Calculated properties

When Ti₃CuZn₂ (space group P4mm) is calculated with PBEsol, the enthalpy of formation is -0.2 eV atom⁻¹.
Experiment gives unstrained BaS3 (P-421m) a density of 3.94 g/cm³. We ran r2SCAN on barium trisulfide (BaS₃) (space group Aea2) (-2.4% [010] uniaxial strain) and found that its unit cell dimension a is 7.124 Å, its b lattice parameter is 8.423 Å, its c is 7.635 Å, its crystal density is 3.386 g/cm^3, its average nearest-neighbor distance is 2.344 Å and its shortest Ba nearest-neighbour distance is 3.136 Å.
We ran WC on TiAuIn (space group F4̄3m) and found that its hole effective mass (harmonic mean over directions) is 0.978 m0, its G_VRH is 45.65 GPa, its VRH Young's modulus is 121.6 GPa, its stiffness matrix element C11 is 164.9 GPa and its stiffness matrix element C12 is 98.00 GPa.
We ran r2SCAN on ordered Al₀.₇₅In₀.₂₅As (space group P4̄3m) (at 3 GPa) (remark: without LO-TO splitting) and found that its highest optical phonon frequency at Γ is 384 cm^-1.